First-principles data

triclinic SrMoF6 (P-1) by r2SCAN+U -> average phonon frequency of the Sr atoms 101 cm-1, average phonon frequency of the Mo atoms 257 cm-1, average phonon frequency of the F atoms 296 cm-1
NaYMgWO6 (P21) by r2SCAN meta-GGA -> average phonon frequency of the Na atoms 192 cm-1, average phonon frequency of the Y atoms 185 cm-1, average phonon frequency of the Mg atoms 331 cm-1, average phonon frequency of the W atoms 198 cm-1, average phonon frequency of the O atoms 451 cm-1
TeO2 (Ima2) by r2SCAN meta-GGA -> average phonon frequency of the Te atoms 173 cm-1, average phonon frequency of the O atoms 392 cm-1
monoclinic SiTe2 (P21/c) by r2SCAN+rVV10 -> average phonon frequency of the Si atoms 322 cm-1, average phonon frequency of the Te atoms 96 cm-1
monoclinic BaGa2O4 (Cc) by r2SCAN meta-GGA -> average phonon frequency of the Ba atoms 100 cm-1, average phonon frequency of the Ga atoms 247 cm-1, average phonon frequency of the O atoms 438 cm-1
rhombohedral BaMg(SO4)2 (R-3) by r2SCAN meta-GGA -> average phonon frequency of the Ba atoms 89 cm-1, average phonon frequency of the Mg atoms 304 cm-1, average phonon frequency of the S atoms 693 cm-1, average phonon frequency of the O atoms 516 cm-1
rhombohedral MnIn2SnO6 (R3) by r2SCAN+U -> average phonon frequency of the Mn atoms 190 cm-1, average phonon frequency of the In atoms 172 cm-1, average phonon frequency of the Sn atoms 210 cm-1, average phonon frequency of the O atoms 429 cm-1
CuCoGeS4 (Imma) by r2SCAN meta-GGA -> average phonon frequency of the Cu atoms 138 cm-1, average phonon frequency of the Co atoms 257 cm-1, average phonon frequency of the Ge atoms 186 cm-1, average phonon frequency of the S atoms 298 cm-1
SnBr2 (Pnma) by r2SCAN+rVV10 -> average phonon frequency of the Sn atoms 79 cm-1, average phonon frequency of the Br atoms 93 cm-1
trigonal Cu3P2S8 (P-3m1) by r2SCAN+rVV10 -> average phonon frequency of the Cu atoms 131 cm-1, average phonon frequency of the P atoms 392 cm-1, average phonon frequency of the S atoms 245 cm-1
MgZnGe2O6 (C2/c) by r2SCAN meta-GGA -> average phonon frequency of the Mg atoms 328 cm-1, average phonon frequency of the Zn atoms 167 cm-1, average phonon frequency of the Ge atoms 299 cm-1, average phonon frequency of the O atoms 483 cm-1
Sc4C3 (I-43d) by r2SCAN meta-GGA -> average phonon frequency of the Sc atoms 257 cm-1, average phonon frequency of the C atoms 455 cm-1